First-principles data

Task: estimate the vdW-DF2 result for AlHMe2 adsorbed on bare RuAl(110) (molecular adsorbate, areal density 1.00 nm⁻²) (remark: the same calculation in r2SCAN+rVV10 missed its lab check; partly dissociated, with a bond stretched by over 18%; counts from the monomer, though the vapour can be largely dimers; at best metastable, as a reacted form is lower in r2SCAN+rVV10).
Answer: adsorption energy E_ads (negative = exothermic) -1.76 eV

Task: estimate the HSE06-D3//r²SCAN+rVV10 result for benzaldehyde adsorbed on amorphous SiO2 with 4.1 Si-CH3 per nm² (molecular adsorbate, areal density 0.69 nm⁻²) (remark: not checked against measurements; one small patch, and a learned potential made the glass; at best metastable, as a reacted form is lower in r2SCAN+rVV10).
Answer: adsorption energy E_ads (negative = exothermic) -0.80 eV

Q: What does RPA@PBEsol//r²SCAN+rVV10 give for acetylacetone (enol) adsorbed on hydroxylated monoclinic HfO2(-111), with 2.3 terminal OH, 2.3 bridging OH and 2.3 H2O per nm² (molecular adsorbate, areal density 0.76 nm⁻²) (remark: not checked against measurements; at best metastable, as a reacted form is lower in r2SCAN+rVV10)?
A: The adsorption energy E_ads (negative = exothermic) is -1.04 eV.

Q: What does optB88-vdW//rev-vdW-DF2 give for SiF2I2* on Si-terminated PtSi(011) (setting with b < a < c) (remark: the same calculation in rev-vdW-DF2 missed its lab check)?
A: The E_ads (negative if bound) is -0.61 eV and the formation energy w.r.t. HF(g) + SiH4(g) + HI(g) + H2(g) is -4.50 eV.

Task: estimate the r²SCAN+rVV10 result for MeOH adsorbed on Ru(0001), with a quarter layer of O in hcp hollows (2×2) (molecular adsorbate, areal density 0.99 nm⁻²) (remark: not checked against measurements).
Answer: adsorption energy E_ads (negative = exothermic) -1.16 eV

Task: estimate the ωB97M-V//r²SCAN+rVV10 result for HBr adsorbed on hydroxylated rutile SnO2(110), with 4.7 terminal OH and 4.7 bridging OH per nm² (coverage 0.78 per nm², intact) (remark: not checked against measurements; depends on the slab's thickness; at best metastable, as a reacted form is lower in r2SCAN+rVV10).
Answer: adsorption energy E_ads (negative = exothermic) -0.25 eV

Q: What does RPBE-D3//r²SCAN+rVV10 give for SiH4 adsorbed on Si(111), with one OH on each top Si atom (coverage 0.87 per nm², intact) (remark: not checked against measurements; an idealized termination)?
A: The adsorption energy E_ads (negative = exothermic) is -0.19 eV.

Q: What does HSE06-D3//r²SCAN+rVV10 give for NH3* on rutile TiO2(110) chlorinated with 2.6 on-top and 2.6 bridging Cl per nm² (molecular adsorbate, areal density 0.87 nm⁻²) (remark: not checked against measurements; depends on the slab's thickness)?
A: The adsorption energy E_ads (negative = exothermic) is -1.63 eV.

Task: estimate the rev-vdW-DF2//r²SCAN+rVV10 result for PH3 adsorbed on the clean p(2×2) Si0.5Ge0.5(100) surface with buckled dimers (molecular adsorbate, areal density 0.82 nm⁻²) (remark: the same calculation in r2SCAN+rVV10 missed its lab check; one random arrangement of the alloy).
Answer: adsorption energy E_ads (negative = exothermic) -1.05 eV

Task: estimate the ωB97M-V//r²SCAN+rVV10 result for HCHO on an unpassivated Ge(100) wafer surface, p(2×2) with buckled dimers (molecular adsorbate, areal density 0.78 nm⁻²) (remark: the same calculation in r2SCAN+rVV10 missed its lab check).
Answer: adsorption energy E_ads (negative = exothermic) -1.32 eV

Q: What does RPBE//rev-vdW-DF2 give for Al(CH3)F2 adsorbed on Mo(321) (remark: the same calculation in rev-vdW-DF2 missed its lab check)?
A: The E_ads (negative if bound) is -1.57 eV and the formation energy relative to Al(s), CH4(g), HF(g) and H2(g) is -3.45 eV.

Q: What does ωB97M-V//r²SCAN+rVV10 give for GeH4 on bare alpha-Al2O3(0001) (molecular adsorbate, areal density 0.73 nm⁻²) (remark: not checked against measurements)?
A: The adsorption energy E_ads (negative = exothermic) is -0.52 eV.

Q: What does r²SCAN+rVV10 give for the O2/C54-TiSi2(001) adsorption system with a bare substrate (molecular adsorbate, areal density 0.64 nm⁻²) (remark: not checked against measurements; the thin slab distorts; the surface is metastable, as it has a lower form; at best metastable, as a reacted form is lower in r2SCAN+rVV10)?
A: The adsorption energy E_ads (negative = exothermic) is -3.55 eV.

Task: estimate the RPBE//rev-vdW-DF2 result for SiI3N(C(CH3)(NCH3))(CH3) adsorbed on Si-terminated MnP-type RhSi(011) (axes b < a < c) (remark: the same calculation in rev-vdW-DF2 missed its lab check; a lower, chelated state may have been missed).
Answer: E_ads (negative if bound) 0.52 eV and E_f vs. CH4(g), NH3(g), SiH4(g), HI(g) and H2(g) 3.83 eV

Q: What does rev-vdW-DF2 give for iodine adatom at the silicon-terminated (112) face of tetragonal WSi2 (remark: this method missed its lab check)?
A: The E_ads (negative if bound) is -2.75 eV and the reaction energy of formation from gaseous HI and gaseous H2 is -1.62 eV.

Q: What does RPBE-D3//r²SCAN+rVV10 give for adsorption structure of GaCl3 on bare, non-hydroxylated β-Ga2O3(010) (molecular adsorbate, areal density 0.73 nm⁻²) (remark: not checked against measurements; counts from the monomer, though the vapour can be largely dimers; the surface is metastable, as it has a lower form; at best metastable, as a reacted form is lower in r2SCAN+rVV10)?
A: The adsorption energy E_ads (negative = exothermic) is -2.03 eV.